DFT results

Crystal  Case  Functional  Remark  Rate coefficient for ionization by electron impact (Maxwell–Boltzmann distribution, k_BT_e = 2 eV) [m³/s]  Rate coefficient for ionization by electron impact (Maxwell–Boltzmann distribution, k_BT_e = 3 eV) [m³/s]  Rate coefficient for ionization by electron impact (Maxwell–Boltzmann distribution, k_BT_e = 5 eV) [m³/s]  Rate coefficient for ionization by electron impact (Maxwell–Boltzmann distribution, k_BT_e = 10 eV) [m³/s]
gaseous SnMe2(tBu)  name: (tert-butyl)dimethyltin  binary-encounter-Bethe (BEB) theory on Hartree-Fock orbitals with an ωB97M-V threshold  not checked against measurements  1e-15  6e-15  3.2e-14  1.5e-13
gaseous Si(OtBu)2  name: bis(tert-butoxo)silicon  binary-encounter-Bethe (BEB) theory on Hartree-Fock orbitals with an ωB97M-V threshold  not checked against measurements  5.4e-16  4.3e-15  2.9e-14  1.6e-13